Calculated properties

crystal  functional  remark  result
Al(EtCp)(CH3)2 adsorbed on Al/Ir-terminated IrAl(110)  detailed balance with unit sticking on rev-vdW-DF2  this method missed its lab check on binding energies  log₁₀ of the desorption rate coefficient in s⁻¹ at 200 °C -11.7; log₁₀ of the desorption rate coefficient in s⁻¹ at 300 °C -5.9; log₁₀ of the desorption rate coefficient in s⁻¹ at 400 °C -1.8
formation of the BBr⁺/O⁻ ion pair in electron collisions with free BOBr molecules  PBE0-D3(BJ)//ωB97X-D3(BJ)  not checked against measurements  Eth (thermochemical, 0 K) 16.42 eV